[r2SCAN+rVV10 on r2SCAN geometries] (110) face of silicon with one hydrogen atom bonded to each outermost atom, one impact of a neutral 25 eV Ar atom, incident along the normal, aimed at a point 0.1 Å from the highest Si atom, on a line that passes 0.91 Å from H 1.2 Å above the top and 0.10 Å from Si at the top, slab at 0 K, at the moment of the greatest force on the projectile (remark: not checked against measurements; one trajectory, not a mean): potential energy (relative to the slab at rest and the projectile far away) = 12.53 eV
[r2SCAN] clean W(110) surface, one impact of a neutral 25 eV Xe atom, incident along the normal, aimed at a point 0.1 Å from the highest W atom, on a line that passes 0.10 Å from W at the top and 1.48 Å from W 2.1 Å below the top, slab at 0 K, at the moment of the greatest force on the projectile (remark: not checked against measurements; one trajectory, not a mean): potential energy (relative to the slab at rest and the projectile far away) = 16.15 eV